## Zr₂Si₃C₅ (P3m1)
SCAN results
formation energy: -0.2 eV per atom

## ordered SrZr₀.₅Hf₀.₅O₃ (Cm)
SevenNet-l3i5 (machine-learned potential) results
remark: doubtful
formation energy: -3.3 eV per atom

## PbSiAs2 (R3m)
PBEsol+D3 results
remark: doubtful: it includes the strain energy of another functional's geometry
formation energy: 0.2 eV per atom

## ordered Rh₃Ge₀.₅Si₀.₅ (P4/mmm)
PBE results
formation energy: -0.3 eV per atom

## CdSO₄ (Cmcm)
PBEsol results
formation energy: -1.5 eV per atom
experimental value: CdSO4 (Pmn21): formation enthalpy = -933.5 kJ/mol (298 K)

## CuZnO2 (C2/m)
PBE results
formation energy: -0.8 eV per atom

## Mo₂WNbS₈ (Pmm2)
LDA results
remark: doubtful: it includes the strain energy of another functional's geometry
formation energy: -1.1 eV per atom

## KLaRu2Se6 (P4/mmm)
BLYP results
remark: doubtful: it includes the strain energy of another functional's geometry
formation energy: -0.7 eV per atom

## ordered Ba₀.₅Sr₀.₅RuO₃ (Imm2)
PBE results
remark: doubtful: it includes the strain energy of another functional's geometry
formation energy: -1.7 eV per atom

## VTiSi2 (Pmmm)
PBE results
formation energy: -0.4 eV per atom

## ordered Cs₀.₅Rb₀.₅MgI₃ (P-6m2)
PBE results
formation energy: -1.4 eV per atom

## InTaSe₂ (P-6m2)
PBE results
remark: doubtful: it includes the strain energy of another functional's geometry
formation energy: -0.6 eV per atom

## TiZrLa₂O₇ (Cmc2₁)
LDA results
remark: doubtful: it includes the strain energy of another functional's geometry
formation energy: -3.7 eV per atom

## Cu₂AsBr (R3m)
LDA results
formation energy: -0.1 eV per atom

## ordered GeZr₀.₅Hf₀.₅O₃ (Amm2)
LDA results
remark: doubtful: it includes the strain energy of another functional's geometry
formation energy: -2.7 eV per atom

## Ge5Sn7 (P3m1)
PBE results
formation energy: 0.1 eV per atom

## CdHgTe2 (P-6m2), started as P-6m2
PBE results
formation energy: -0.2 eV per atom

## Al₈ZrLa (C2/m)
r2SCAN results
formation energy: -0.2 eV per atom

## Li2ZnAl (Fm-3m)
PBE results
formation energy: -0.1 eV per atom

## NiPtGeSi (Pmn2₁)
PET-OMat-S (machine-learned potential) results
formation energy: -0.4 eV per atom

## V₂FeSr₃O₉ (P-3m1)
PBE+U results
formation energy: -2.7 eV per atom

## ordered In₀.₁Ga₀.₁Al₀.₈P (Cm)
PBE results
formation energy: -0.6 eV per atom

## MoTiN₂ (Cc)
PBEsol results
formation energy: -1.2 eV per atom

## hexagonal GaInO₃ (P6₃/mmc)
PBE results
remark: doubtful: it includes the strain energy of another functional's geometry
formation energy: -1.6 eV per atom